DFT results

HSE06 gives LiYMo2O8 (I-4) a computed band gap Eg of 4.78 eV.
r2SCAN predicts that the Ac-Ni-Zn compound AcNiZn₂ (Pnma) has a computed band gap Eg of 0.00 eV.